{"compound": "Hf(NMe2)4 adsorbed on fluorinated monoclinic HfO2(001), with 7.6 bridging F per nm²", "system": "molecular adsorption, coverage 0.95 nm⁻²", "method": "RPBE-D3//r2SCAN+rVV10", "remark": "not checked against measurements; one of several forms of this termination; the surface is metastable, as it has a lower form", "adsorbate binding energy Eb (more negative = stronger binding) [eV]": -2.67}
{"compound": "pyrrole adsorbed on amorphous SiO2 with 4.1 Si-CH3 per nm²", "system": "coverage 0.69 per nm², intact", "method": "ωB97M-V//r2SCAN+rVV10", "remark": "not checked against measurements; one small patch, and a learned potential made the glass", "adsorbate binding energy Eb (more negative = stronger binding) [eV]": -0.74}
{"compound": "ZrCl4 on clean α-Al2O3(0001)", "system": "molecular adsorption, coverage 0.73 nm⁻²", "method": "HSE06-D3//r2SCAN+rVV10", "remark": "not checked against measurements", "adsorbate binding energy Eb (more negative = stronger binding) [eV]": -4.66}
{"compound": "atomic H adsorbed on β-Si3N4(0001) with 6.0 Si-H and 6.0 NH per nm²", "system": "adsorbate surface density 0.67 × 10¹⁸ m⁻²", "method": "r2SCAN+rVV10", "remark": "not checked against measurements", "adsorbate binding energy Eb (more negative = stronger binding) [eV]": -0.13, "adsorption energy per half H2 molecule consumed, free H2 as reference [eV]": 2.20}
{"compound": "AlEt3 adsorbed on Si(111), with one CH3 on each top Si atom", "system": "molecular adsorption, coverage 0.87 nm⁻²", "method": "rev-vdW-DF2//r2SCAN+rVV10", "remark": "not checked against measurements; counts from the monomer, though the vapour can be largely dimers", "adsorbate binding energy Eb (more negative = stronger binding) [eV]": -0.55}
{"compound": "N2/a-InGaZnO4, clean amorphous surface", "system": "molecular adsorption, coverage 0.86 nm⁻²", "method": "RPBE-D3//r2SCAN+rVV10", "remark": "not checked against measurements; one small patch, and a learned potential made the glass", "adsorbate binding energy Eb (more negative = stronger binding) [eV]": -0.24}
{"compound": "dicobalt hexacarbonyl tert-butylacetylene adsorbed on Ru(0001), with a full layer of H in fcc hollows", "system": "coverage 0.63 per nm², intact", "method": "r2SCAN+rVV10", "remark": "not checked against measurements", "adsorbate binding energy Eb (more negative = stronger binding) [eV]": -0.90}
{"compound": "AlF3 on Mo(321)", "method": "RPBE//rev-vdW-DF2", "remark": "the same calculation in rev-vdW-DF2 missed its lab check", "adsorption energy ΔE_ads (exothermic negative) [eV]": -1.95, "E_f [reference phases: Al(s), HF(g), H2(g)] [eV]": -5.46}
{"compound": "SiMe3F adsorbed on bare anatase TiO2(101)", "system": "molecular adsorption, coverage 0.86 nm⁻²", "method": "r2SCAN+rVV10", "remark": "not checked against measurements; at best metastable, as a reacted form is lower in r2SCAN+rVV10", "adsorbate binding energy Eb (more negative = stronger binding) [eV]": -0.92}